First-principles data

r2SCAN+rVV10 gives tetragonal CaAc2TlN [#123] an electric field gradient Vzz at Ca of -7.14 ×10²¹ V/m², an EFG asymmetry parameter η at the Ca site of 0.00, a magnitude of e²qQ/h at the Ca site of 7.05 MHz, a highest pure quadrupole resonance frequency of calcium of 1.51 MHz, an electric field gradient Vzz at Ac of -48.2 ×10²¹ V/m² and an EFG asymmetry parameter η at the Ac site of 0.26.

r2SCAN+rVV10 gives monoclinic ordered Ba0.5Sr0.5As2 [#6] an electric field gradient Vzz at Ba of 4.44 ×10²¹ V/m², an EFG asymmetry parameter η at the Ba site of 0.69, a magnitude of e²qQ/h at the Ba site of 25.3 MHz, a highest pure quadrupole resonance frequency of barium of 13.6 MHz, an electric field gradient Vzz at Sr of -1.45 ×10²¹ V/m² and an EFG asymmetry parameter η at the Sr site of 0.87.

DFT-r2SCAN predicts that orthorhombic BaCaCuSi3 [#69] has an electric field gradient Vzz at Ba of -4.17 ×10²¹ V/m², an EFG asymmetry parameter η at the Ba site of 0.93, a magnitude of e²qQ/h at the Ba site of 23.8 MHz, a highest pure quadrupole resonance frequency of barium of 13.5 MHz, an electric field gradient Vzz at Ca of -0.63 ×10²¹ V/m² and an EFG asymmetry parameter η at the Ca site of 0.27.

DFT-r2SCAN gives tetragonal NbRh6Sn [#123] an electric field gradient Vzz at Nb of -0.18 ×10²¹ V/m², an EFG asymmetry parameter η at the Nb site of 0.00, a magnitude of e²qQ/h at the Nb site of 1.37 MHz, a highest pure quadrupole resonance frequency of niobium of 0.228 MHz, an electric field gradient Vzz at Sn of 2.42 ×10²¹ V/m² and an EFG asymmetry parameter η at the Sn site of 0.00.

DFT-r2SCAN gives tetragonal Y2MnIr4Si3 [#115] an electric field gradient Vzz at Y of 3.21 ×10²¹ V/m², an EFG asymmetry parameter η at the Y site of 0.15, an electric field gradient Vzz at Mn of 1.43 ×10²¹ V/m², an EFG asymmetry parameter η at the Mn site of 0.00, a magnitude of e²qQ/h at the Mn site of 11.4 MHz and a highest pure quadrupole resonance frequency of manganese of 3.43 MHz.

DFT-r2SCAN predicts that monoclinic Pd8Cu2Te [#12] has an electric field gradient Vzz at Cu of -0.70 ×10²¹ V/m², an EFG asymmetry parameter η at the Cu site of 0.52, a magnitude of e²qQ/h at the Cu site of 3.72 MHz, a highest pure quadrupole resonance frequency of copper of 1.94 MHz, an electric field gradient Vzz at Te of -7.04 ×10²¹ V/m² and an EFG asymmetry parameter η at the Te site of 0.02.

r2SCAN+rVV10 predicts that monoclinic Ga2Te2Se [#9] has an electric field gradient Vzz at Se of -21.1 ×10²¹ V/m² and an EFG asymmetry parameter η at the Se site of 0.13.

r2SCAN+rVV10 gives triclinic C12H16Cl2CuN4O8 [#2] an electric field gradient Vzz at Cu of -5.90 ×10²¹ V/m², an EFG asymmetry parameter η at the Cu site of 0.35, a magnitude of e²qQ/h at the Cu site of 31.4 MHz, a highest pure quadrupole resonance frequency of copper of 16.0 MHz, an electric field gradient Vzz at Cl of -0.52 ×10²¹ V/m² and an EFG asymmetry parameter η at the Cl site of 0.66.

r2SCAN+rVV10 predicts that monoclinic C5H13NO7 [#4] has an electric field gradient Vzz at N of 2.38 ×10²¹ V/m², an EFG asymmetry parameter η at the N site of 0.40, a magnitude of e²qQ/h at the N site of 1.18 MHz and a highest pure quadrupole resonance frequency of nitrogen of 1.00 MHz.

DFT-r2SCAN gives orthorhombic La3Cu2Zn2Si4 [#71] an electric field gradient Vzz at Cu of 5.10 ×10²¹ V/m², an EFG asymmetry parameter η at the Cu site of 0.37, a magnitude of e²qQ/h at the Cu site of 27.1 MHz, a highest pure quadrupole resonance frequency of copper of 13.9 MHz, an electric field gradient Vzz at Zn of -3.38 ×10²¹ V/m² and an EFG asymmetry parameter η at the Zn site of 0.26.

DFT-r2SCAN gives ScNiCu4 [F-43m] an electric field gradient Vzz at Sc of 0.00 ×10²¹ V/m², an electric field gradient Vzz at Ni of 0.00 ×10²¹ V/m², an electric field gradient Vzz at Cu of -2.92 ×10²¹ V/m², an EFG asymmetry parameter η at the Cu site of 0.00, a magnitude of e²qQ/h at the Cu site of 15.5 MHz and a highest pure quadrupole resonance frequency of copper of 7.77 MHz.

r2SCAN+rVV10 gives rhombohedral KTlAl2Cl8 [#148] an electric field gradient Vzz at Al of -0.27 ×10²¹ V/m², an EFG asymmetry parameter η at the Al site of 0.00, a magnitude of e²qQ/h at the Al site of 0.972 MHz and a highest pure quadrupole resonance frequency of aluminum of 0.292 MHz.

r2SCAN+U gives rhombohedral CuCo5O8 [#166] an electric field gradient Vzz at Cu of -1.19 ×10²¹ V/m², an EFG asymmetry parameter η at the Cu site of 0.00, a magnitude of e²qQ/h at the Cu site of 6.31 MHz and a highest pure quadrupole resonance frequency of copper of 3.16 MHz.

r2SCAN+U gives triclinic Ca2CoFeO6 [#2] an electric field gradient Vzz at Ca of -2.21 ×10²¹ V/m², an EFG asymmetry parameter η at the Ca site of 0.48, a magnitude of e²qQ/h at the Ca site of 2.18 MHz, a highest pure quadrupole resonance frequency of calcium of 0.456 MHz, an electric field gradient Vzz at Co of 13.5 ×10²¹ V/m² and an EFG asymmetry parameter η at the Co site of 0.05.

r2SCAN+rVV10 predicts that monoclinic PtN2Se2 [#12] has an electric field gradient Vzz at N of -11.4 ×10²¹ V/m², an EFG asymmetry parameter η at the N site of 0.01, a magnitude of e²qQ/h at the N site of 5.64 MHz, a highest pure quadrupole resonance frequency of nitrogen of 4.24 MHz, an electric field gradient Vzz at Se of -9.98 ×10²¹ V/m² and an EFG asymmetry parameter η at the Se site of 0.02.

r2SCAN+rVV10 gives monoclinic C7H7MgNO6 [#15] an electric field gradient Vzz at N of -8.25 ×10²¹ V/m², an EFG asymmetry parameter η at the N site of 0.24, a magnitude of e²qQ/h at the N site of 4.08 MHz, a highest pure quadrupole resonance frequency of nitrogen of 3.30 MHz, an electric field gradient Vzz at Mg of -1.97 ×10²¹ V/m² and an EFG asymmetry parameter η at the Mg site of 0.79.

DFT-r2SCAN predicts that tetragonal SrMgZnSn2 [#129] has an electric field gradient Vzz at Sr of 1.92 ×10²¹ V/m², an EFG asymmetry parameter η at the Sr site of 0.00, a magnitude of e²qQ/h at the Sr site of 14.2 MHz, a highest pure quadrupole resonance frequency of strontium of 2.36 MHz, an electric field gradient Vzz at Mg of -0.42 ×10²¹ V/m² and an EFG asymmetry parameter η at the Mg site of 0.00.

DFT-r2SCAN gives SrNi4P2 [Cmmm] an electric field gradient Vzz at Sr of -4.32 ×10²¹ V/m², an EFG asymmetry parameter η at the Sr site of 0.11, a magnitude of e²qQ/h at the Sr site of 31.8 MHz, a highest pure quadrupole resonance frequency of strontium of 5.30 MHz, an electric field gradient Vzz at P of 3.02 ×10²¹ V/m² and an EFG asymmetry parameter η at the P site of 0.08.

DFT-r2SCAN predicts that tetragonal RuPt2Al3 [#123] has an electric field gradient Vzz at Ru of 1.01 ×10²¹ V/m², an EFG asymmetry parameter η at the Ru site of 0.00, a magnitude of e²qQ/h at the Ru site of 11.2 MHz and a highest pure quadrupole resonance frequency of ruthenium of 3.37 MHz.

DFT-r2SCAN predicts that tetragonal Y2MgRh5Ge2 [#127] has an electric field gradient Vzz at Ge of -2.85 ×10²¹ V/m², an EFG asymmetry parameter η at the Ge site of 0.31, a magnitude of e²qQ/h at the Ge site of 13.5 MHz and a highest pure quadrupole resonance frequency of germanium of 2.24 MHz.

DFT-r2SCAN gives Ag3Sc3TiSe8 [R-3m] an electric field gradient Vzz at Ti of -0.62 ×10²¹ V/m², an EFG asymmetry parameter η at the Ti site of 0.00, a magnitude of e²qQ/h at the Ti site of 3.69 MHz and a highest pure quadrupole resonance frequency of titanium of 0.790 MHz.

DFT-r2SCAN gives tetragonal LaCuGeF [#129] an electric field gradient Vzz at F of 0.72 ×10²¹ V/m² and an EFG asymmetry parameter η at the F site of 0.00.

r2SCAN+rVV10 predicts that monoclinic Tl2TiI4Cl2 [#12] has an electric field gradient Vzz at I of 24.8 ×10²¹ V/m², an EFG asymmetry parameter η at the I site of 0.33, a magnitude of e²qQ/h at the I site of 413 MHz, a highest pure quadrupole resonance frequency of iodine of 121 MHz, an electric field gradient Vzz at Cl of 4.99 ×10²¹ V/m² and an EFG asymmetry parameter η at the Cl site of 0.22.

DFT-r2SCAN gives YScCr2B8 [P2/m] an electric field gradient Vzz at Y of -2.89 ×10²¹ V/m², an EFG asymmetry parameter η at the Y site of 0.74, an electric field gradient Vzz at Sc of -1.47 ×10²¹ V/m², an EFG asymmetry parameter η at the Sc site of 0.42, a magnitude of e²qQ/h at the Sc site of 7.83 MHz and a highest pure quadrupole resonance frequency of scandium of 1.65 MHz.